Computed values

formula & symmetry & case & method & remark & formation energy [eV] \\
\hline
cubic Laves phase ScCo$_2$ & - & neutral scandium on the cobalt site, 24-atom cell, Sc-rich growth conditions & MACE-MPA-0 (machine-learned potential) & - & 1.0 \\
K3AuSe2 & R-3c & neutral K vacancy, 24-atom cell, from the pure elements & MACE-MPA-0 (machine-learned potential) & - & 1.9 \\
IrPd3 & I4/mmm & neutral Ir-on-Pd antisite (site 1 of 2), 32-atom cell, Ir-rich & r2SCAN meta-GGA & - & 0.3 \\
GdFe2B2 & I4/mmm & neutral Fe vacancy, 25-atom cell, from the pure elements & optPBE-vdW & doubtful: it includes the strain energy of another functional's geometry & 2.3 \\
Ca2BiAs & P4/mmm & neutral Bi interstitial, 32-atom cell, from the pure elements & r2SCAN+rVV10 & doubtful & 2.4 \\
Ca$_3$Ru$_4$Ge$_4$ & I$\bar{4}$3m & neutral ruthenium vacancy defect, supercell size: 44 atoms, reference: pure elements & DFT (PBEsol) & - & 1.0 \\
V6RhGa & Pm-3 & neutral V vacancy, 32-atom cell, from the pure elements & DFT (PBEsol) & - & 2.6 \\
Zr$_2$Ni$_3$Sn$_2$ & R3m & neutral tin on the zirconium site (13-fold site), supercell size: 28 atoms, reference: pure elements & r2SCAN meta-GGA & - & 2.5 \\
Hf$_3$CrAl$_3$Ge$_2$ & P31m & neutral hafnium vacancy defect, supercell size: 27 atoms, reference: pure elements & MACE-MPA-0 (machine-learned potential) & - & 2.4 \\
Ga$_2$Al$_2$NP$_3$ & R3m & neutral phosphorus vacancy defect (next to 1 Al and 3 Ga), supercell size: 32 atoms, reference: pure elements & DFT-LDA & doubtful: it includes the strain energy of another functional's geometry & 3.1 \\
NaLaTi2O6 & R3 & neutral Ti vacancy (site 2 of 2), 40-atom cell, from the pure elements & r2SCAN meta-GGA & - & 16.1 \\
Cd3Zn3S4Se2 & P-4m2 & neutral Zn vacancy (next to 2 S and 2 Se), 24-atom cell, from the pure elements & DFT (PBEsol) & doubtful & 3.7 \\
Co4PdSe8 & I-4m2 & neutral Co vacancy, 26-atom cell, from the pure elements & MACE-MPA-0 (machine-learned potential) & - & 2.1 \\
HgZn5S4Se2 & P1 & neutral S vacancy (site 4 of 4), 24-atom cell, from the pure elements & r2SCAN meta-GGA & - & 2.1 \\
CaInGaF$_6$ & P312 & neutral lithium at an interstitial site, supercell size: 27 atoms, reference: pure elements & HSE06 hybrid DFT & - & -0.8 \\
CaFe$_2$SiP & I4mm & neutral silicon on the iron site, supercell size: 25 atoms, reference: pure elements & r2SCAN meta-GGA & - & 1.2 \\
La$_2$Pd$_2$Au$_3$ & C2/m & neutral palladium vacancy defect, supercell size: 28 atoms, reference: pure elements & DFT (PBEsol) & - & 1.1 \\
La$_3$RhAl$_3$Ge$_2$ & P31m & neutral germanium on the aluminum site, supercell size: 27 atoms, reference: pure elements & SevenNet-l3i5 (machine-learned potential) & - & 0.1 \\
Ba$_2$Au$_5$As$_3$ & P$\bar{4}$m2 & neutral krypton at an interstitial site, supercell size: 30 atoms, reference: pure elements & r2SCAN-L & doubtful: it includes the strain energy of another functional's geometry & 3.3 \\
TiAu$_2$Zn$_2$ & Cmcm & neutral zinc vacancy defect (14-fold site), supercell size: 30 atoms, reference: pure elements & DFT-LDA & doubtful: it includes the strain energy of another functional's geometry & 1.5 \\
MgCd$_2$Hg$_2$Te$_5$ & Cm & neutral native mercury interstitial, supercell size: 30 atoms, reference: pure elements & r2SCAN+SOC & doubtful: it includes the strain energy of another functional's geometry & 1.2 \\
CuBiSeTe & - & neutral selenium on the copper site in a sheet, supercell size: 32 atoms, reference: pure elements & r2SCAN meta-GGA & - & 1.7 \\
Rb$_3$NbSeTe$_3$ & R3m & neutral rubidium vacancy defect, supercell size: 32 atoms, reference: pure elements & DFT (PBEsol) & - & 2.9 \\
CaNi$_5$Al$_7$ & Imm2 & neutral aluminum on the nickel site (next to 6 Al and 4 Ni), supercell size: 26 atoms, reference: pure elements & DFT (PBEsol) & - & -0.1 \\
Y$_3$Pd$_2$ & R$\bar{3}$ & neutral hydrogen at an interstitial site, 30-atom cell, Y-rich growth conditions & MS-PBEl & doubtful: it includes the strain energy of another functional's geometry & -0.8 \\
PdAuIn4 & P4/mmm & neutral Pd-on-Au antisite, 24-atom cell, from the pure elements & r2SCAN+D3(BJ)-ATM & - & -0.5 \\
Zn2In3 & P63/mmc & neutral Zn vacancy, 30-atom cell, Zn-rich & HSE06 hybrid DFT & doubtful: it includes the strain energy of another functional's geometry & 0.3 \\
Y8As3Te4S & R-3m & neutral Y vacancy (next to 2 As, 1 S and 3 Te), 32-atom cell, from the pure elements & MACE-MPA-0 (machine-learned potential) & - & 1.8 \\
BaPd$_6$Ge$_4$ & P$\bar{6}$m2 & neutral native germanium interstitial, supercell size: 33 atoms, reference: pure elements & PET-OMat-S (machine-learned potential) & - & 2.4 \\
MgSnC$_2$O$_6$ & R$\bar{3}$ & neutral tin vacancy defect, supercell size: 40 atoms, reference: pure elements & vdW-DF2 & doubtful: it includes the strain energy of another functional's geometry & 4.2 \\
CdZn6Se7 & R3m & neutral O interstitial, 42-atom cell, from the pure elements & MACE-MPA-0 (machine-learned potential) & - & -0.1 \\
Hf$_5$Cu$_3$ & P4/mmm & neutral copper vacancy defect (13-fold site), 32-atom cell, Hf-rich growth conditions & N12 & doubtful: it includes the strain energy of another functional's geometry & 1.1 \\